Calculated properties

[PBEsol ΔSCF on r²SCAN+rVV10 geometries] a-SiO2 (4.1 OH/nm²), N atom (in C12H34N4Zr; bonded to H, 2 C and Zr; donating an H bond to O) of reacted Zr(NEtMe)4 (turned into C12H34N4Zr (with H2 from the slab, on O)), 0.69 nm⁻² coverage (remark: not checked against measurements; one small patch, and a learned potential made the glass; the surface is metastable, as it has a lower form; other products may be lower): ΔEB(N 1s) relative to N bound to 2 C and Zr in TEMAZr vapor = 2.35 eV
[HSE06 ΔSCF on r²SCAN geometries] β-Si3N4 (#176), Pt interstitial, charge -2, atom: N with 3 Si at 1.71 to 1.77 Å, 3.0 Å from the defect (remark: such values missed their lab check): N 1s core-level shift relative to the same site in the perfect crystal = -1.31 eV, ΔEB(N 1s) relative to the perfect-crystal N site average = -1.21 eV